Computed values

Calculations on a neutral Ga antisite on the In site (site 1 of 2) in In2GaAl3N6 in Cm (36-atom supercell, referenced to the pure elements) with PBEsol yield an E_form of -1.38 eV.
Calculations on a neutral Ge antisite on the Pb site in PbSi2Ge3 in P3m1 (24-atom supercell, referenced to the pure elements) with PET-OMAD-S (machine-learned potential) yield an E_form of -0.85 eV.
With PBEsol, we obtain for neutral interstitial F in wurtzite GaN in P6_3mc (36-atom cell, Ga-rich growth conditions) an E_form of 1.21 eV.
With MACE-MPA-0 (machine-learned potential), we obtain for a neutral vacant Ta site in monoclinic InTaO4 (24-atom supercell, referenced to the pure elements) an E_form of 17.41 eV.
With PBE, we obtain for a neutral O vacancy (site 2 of 6) in Cd2SeSO8 in Pm (24-atom cell, from the pure elements) an E_form of 0.92 eV.
Calculations on a neutral Zn vacancy (4-fold site) in Zn2Sn3O8 in P63mc (26-atom cell, from the pure elements) with PW91 (remark: doubtful: it includes the strain energy of another functional's geometry) yield an E_form of 5.50 eV.
With PBE, we obtain for a neutral vacant Au site (6-fold site) in Au2S3I in R-3m (24-atom supercell, referenced to the pure elements) (remark: doubtful: it includes the strain energy of another functional's geometry) an E_form of 0.10 eV.
Calculations on a neutral vacant Te site (site 3 of 3) in WMoSTe3 in P3m1 (24-atom supercell, referenced to the pure elements) with SevenNet-l3i5 (machine-learned potential) (remark: doubtful: it includes the strain energy of another functional's geometry) yield an E_form of 1.53 eV.
With PBEsol, we obtain for a neutral N interstitial in YGaAl4N6 in Cm (36-atom supercell, referenced to the pure elements) an E_form of 3.04 eV.
With LDA, we obtain for a neutral Si antisite on the Ge site in Si2GeC in P-4m2 (32-atom supercell, referenced to the pure elements) an E_form of -0.19 eV.
With LAK, we obtain for a neutral vacant C site (next to 3 Si and 1 Ti) in TiSiC2 in R3m (biaxially strained by -1% in the (0001) plane (ordered-cell indices), supercell of 64 atoms, chemical potentials of the pure elements) (remark: doubtful: it includes the strain energy of another functional's geometry) an E_form of 2.86 eV.
Calculations on a neutral vacant Se site (site 5 of 5) in W3MoS3Se5 in P3m1 (36-atom supercell, referenced to the pure elements) with PBEsol (remark: doubtful: it includes the strain energy of another functional's geometry) yield an E_form of 2.90 eV.